Computed values

La4 Ni1 Pd2 Pt1 in No. 25 | PET-OMat-S (machine-learned potential) | B0 65 GPa